DFT results

According to r2SCAN+U+rVV10, rhombohedral LiCd9Ti4Cl26 (No. 146) has an energy of formation of -1.48 eV/atom. According to r2SCAN+rVV10, rhombohedral CaBi2Te4 (No. 166) has an energy of formation of -0.72 eV/atom.